First-principles data

Formula & Symmetry & Functional & Average QTAIM atomic volume of Cs [Å3] & Average QTAIM atomic volume of Rb [Å3] & Average QTAIM atomic volume of U [Å3] & Average QTAIM atomic volume of O [Å3] \\
\hline
monoclinic Cs$_3$Rb$_2$UO$_6$ & C2/m & r2SCAN & 34.1 & 25.9 & 14.2 & 16.8 \\